Calculated properties

We ran r2SCAN on a Zn atom (bonded to 4 O; 2.60 Å from the defect) at interstitial H (charge -1; as a hydroxyl; nearest metals Ga at 2.6 Å, Zn at 2.6 Å, Zn at 2.7 Å, In at 3.0 Å and Ga at 3.2 Å) in amorphous InGaZnO4 (remark: such values missed their lab check; a learned potential made the glass; it may ionize in a larger cell; metals trap two of the electrons, and in HSE06 such forms are almost never as stable as charge +1; includes a lasting rearrangement of the glass) and found that its ⁶⁷Zn quadrupole coupling C_Q (eQV_zz/h) is 24.1 MHz and its quadrupolar asymmetry is 0.83.